Calculated properties

[rev-vdW-DF2] the reaction Ru(CH2CHCHCH2)(PhEt)* → Ru(PhEt)* + CH2CHCHCH2* on Ru(10-15) precovered with 11.8 H per nm², 1.69 nm² cell, PhEt: ethylbenzene (remark: this method missed its lab check on clean surfaces' barriers): transition-state level on the energy profile, with the gas-phase reactant as zero = -2.59 eV
[optB88-vdW//rev-vdW-DF2] the reaction SiH3N(CH3)2* → N(CH3)2* + SiH3* on Si-terminated tetragonal MoSi2(112) precovered with 6.5 Br per nm², 1.24 nm² cell (remark: the same calculation in rev-vdW-DF2 missed its lab check on clean surfaces' barriers; the layer has a lower arrangement that the search missed; the barrier may be too high, as the path starts above the reactants' lowest state; the surface itself rearranges): transition-state level on the energy profile, with the gas-phase reactant as zero = 1.28 eV, transition-state destabilization relative to the clean surface, both energies referenced to the gas (positive = less stable) = 2.11 eV
[rev-vdW-DF2] surface step CpIr(cod)* → Ir(cyclo[CCHCHCHCH])(cod)* + H* on the Ir(211) surface, cod: 1,5-cyclooctadiene (remark: this method missed its lab check; the barrier may be far too high, as the path may not begin at the reactant's lowest pose; DFT didn't follow the whole path): transition-state level on the energy profile, with the gas-phase reactant as zero = -2.82 eV
[RPBE//rev-vdW-DF2] Al(CH3)2Cl* → Al(CH3)2* + Cl* elementary reaction on Al-terminated Al3Ta ((110) facet) with an Cl precoverage of 8.6 per nm², lateral cell area: 1.4 nm² (remark: the layer has a lower arrangement that the search missed; the surface itself rearranges; the layer rearranges into a higher form than its reference, and a lower one may exist; may include a further rebuilding of the surface): transition-state level on the energy profile, with the gas-phase reactant as zero = 3.28 eV
[RPBE//rev-vdW-DF2] SiH3N(CH3)2(ads) → SiH2N(CH3)2(ads) + H(ads) on Si-terminated IrSi(011), axes b < a < c, at an Cl precoverage of 7.6 nm⁻², lateral cell area: 1.57 nm² (remark: the layer rearranges into a higher form than its reference, and a lower one may exist; any barrier to entering the layer is left out): transition-state level on the energy profile, with the gas-phase reactant as zero = 2.20 eV
[optB88-vdW//rev-vdW-DF2] reaction Ti(CH3)Cl3* → Ti(CH2)Cl3* + H* on Al-terminated γ-TiAl(110) precovered with 8.8 Cl per nm², lateral cell area: 1.37 nm² (remark: the same calculation in rev-vdW-DF2 missed its lab check on clean surfaces' barriers; the layer has a lower arrangement that the search missed; the surface itself rearranges; counts from the reactant's rearranged layer; the search may have missed a lower arrangement of the layer; may include a further rebuilding of the surface; the layer is metastable): transition-state level on the energy profile, with the gas-phase reactant as zero = 0.79 eV
[optB88-vdW//rev-vdW-DF2] SiH(CH3)3(ads) → Si(CH3)3(ads) + H(ads) on Mo(110) at a CH3 precoverage of 7.1 nm⁻², lateral cell area: 1.12 nm² (remark: the same calculation in rev-vdW-DF2 missed its lab check on clean surfaces' barriers; any barrier to entering the layer is left out): transition-state level on the energy profile, with the gas-phase reactant as zero = 0.17 eV
[RPBE//rev-vdW-DF2] the reaction Ni(CH2CHCH2)(Cp)* → Ni(CH2CHCH2)* + (Cp)* on Si-terminated NiSi2(111) precovered with 5.2 I per nm², 1.15 nm² cell (remark: any barrier to entering the layer is left out; DFT didn't follow the whole path): transition-state level on the energy profile, with the gas-phase reactant as zero = 2.07 eV
[RPBE//rev-vdW-DF2] SiHCl3* → SiHCl2* + Cl* on the Si-terminated TaSi2(10-12) surface with 3.9 N(CH3)2/nm² preadsorbed, lateral cell area: 1.53 nm² (remark: the barrier may be too low, as DFT didn't follow the whole path): transition-state level on the energy profile, with the gas-phase reactant as zero = 1.95 eV
[RPBE//rev-vdW-DF2] AlI3* → AlI2* + I* on Al/Co-terminated CoAl(110) with 6.6 preadsorbed CO per nm², lateral cell area: 0.91 nm² (remark: the saddle has no imaginary mode on a rigid slab; the layer rearranges into a higher form than its reference, and a lower one may exist): transition-state level on the energy profile, with the gas-phase reactant as zero = 1.41 eV
[rev-vdW-DF2] the reaction Cu(hfac)(vtms)* → Cu(vtms)* + hfac* on Al-terminated θ-CuAl2(001) precovered with 13.7 H per nm², 1.83 nm² cell, hfac: hexafluoroacetylacetonate, vtms: vinyltrimethylsilane, SiC5H12 (remark: this method missed its lab check on clean surfaces' barriers; the surface itself rearranges; the layer rearranges into a higher form than its reference, and a lower one may exist; may include a further rebuilding of the surface): transition-state level on the energy profile, with the gas-phase reactant as zero = -2.64 eV
[rev-vdW-DF2] acac release from adsorbed SiI3OC(CH3)(CHC(CH3)(O)) to give adsorbed acac and adsorbed SiI3 on Ni/Si-terminated NiSi(010) (axes b < a < c), acac: acetylacetonate (remark: this method missed its lab check; it probably has a faster way to split; only an estimate, as no saddle converged): transition-state level on the energy profile, with the gas-phase reactant as zero = -2.70 eV